{"formula": "tetragonal Al3Ti", "sg": "No. 139", "case": "freestanding [110]-oriented nanowire, 0.47 nm in diameter,, D022, Al4Ti2 per repeat unit, i.e. 6 atoms", "xc": "DFT-r2SCAN", "remark": "partly reconstructed from the ideal cut; magnetic here, unlike the bulk, perhaps spuriously; another spin state competes", "largest atomic moment, m_max [μB]": 1.35, "algebraically smallest magnetic moment on any atom (largest moment defined as positive) [μB]": -0.02, "net total of the atom-resolved magnetic moments (6-atom cell) [μB]": 2.74}
{"formula": "trigonal Cu2Al3", "sg": "No. 164", "case": "freestanding [2-1-10]-oriented nanowire, 1.16 nm in diameter,, 30 atoms per unit cell, composition Al18Cu12", "xc": "DFT-r2SCAN", "remark": "magnetic here, unlike the bulk, perhaps spuriously; functionals differ widely on its moments; another spin state competes", "largest atomic moment, m_max [μB]": 0.10, "algebraically smallest magnetic moment on any atom (largest moment defined as positive) [μB]": -0.05, "net total of the atom-resolved magnetic moments (30-atom cell) [μB]": 0.35}